First-principles data

We ran r2SCAN+rVV10 on HgThMoSe6 in P1 and found that its density is 6.76 g cm⁻³.
When Sr2Y2S5 in P21/m is calculated with r2SCAN, the density is 3.70 g cm⁻³ and the cohesion energy is 5.39 eV atom⁻¹.
When Sr2ZnCoO4 in P21/m is calculated with r2SCAN+U, the density is 5.49 g cm⁻³ and the energy above the convex hull of competing phases is 2 meV/atom.
When CaFe4N4 in I4/m is calculated with r2SCAN, the density is 5.28 g cm⁻³ and the cohesion energy is 4.81 eV atom⁻¹.
We ran r2SCAN on Pb7C2 in R-3m and found that its density is 10.51 g cm⁻³, its energy above the convex hull of competing phases is 713 meV/atom, its cohesion energy is 3.17 eV atom⁻¹ and its electronic density of states at the Fermi level N(E_F) is 0.43 per eV per atom.
When KFeO2 in Pnnm is calculated with r2SCAN+U, the density is 2.41 g cm⁻³.
We ran r2SCAN+rVV10 on HgAs2 in P-3m1 and found that its density is 7.22 g cm⁻³, its energy above the convex hull of competing phases is 38 meV/atom and its cohesion energy is 2.25 eV atom⁻¹.
When Lu2Mn2O5 in P-3m1 is calculated with r2SCAN+U, the density is 7.82 g cm⁻³.